| compound | space group | theory | remark | maximum zone-center phonon frequency (no LO-TO splitting) [cm-1] |
|---|---|---|---|---|
| In3Sn | #139 | DFT-PBEsol | without LO-TO splitting | 109 |
| Hf3TiS3Se5 | #6 | PET-MAD-S 1.6+D3(BJ) (machine-learned potential) | without LO-TO splitting | 314 |
| CsInBiH | #156 | DFT-PBEsol | without LO-TO splitting | 1378 |
| nickel diantimonide | #205 | DFT-PBEsol | without LO-TO splitting | 231 |
| Nb3W2Mo2 | #166 | PET-OMAD-S (machine-learned potential) | without LO-TO splitting | 237 |
| HfTiV2O8 | #65 | DFT-PBEsol | without LO-TO splitting | 775 |
| ScInMnSe3 | #63 | DFT-PBEsol | not the ground state; without LO-TO splitting | 279 |
| La4YAu5 | #123 | DFT-PBEsol | without LO-TO splitting | 146 |
| Sr2CuGe2 | C2/m | PET-OMat-S (machine-learned potential) | without LO-TO splitting | 224 |
| PdAu2Zn2 | #166 | DFT-PBEsol | without LO-TO splitting | 186 |
| CoNiInSb | #4 | DFT-PBEsol | without LO-TO splitting | 228 |
| Ag3Zn4Al4 | #2 | PET-OMAD-S (machine-learned potential) | without LO-TO splitting | 291 |
| BaMnFeAs2 | I-4m2 | DFT-PBEsol | doubtful; without LO-TO splitting | 284 |
| Ta2Ni5 | #72 | EAM (force field) | without LO-TO splitting | 328 |
| Nb2Mo3 | P4/mmm | PET-OMAD-S (machine-learned potential) | without LO-TO splitting | 247 |
| Nb4AlSiC2 | P-6m2 | MACE-MPA-0 (machine-learned potential) | without LO-TO splitting | 509 |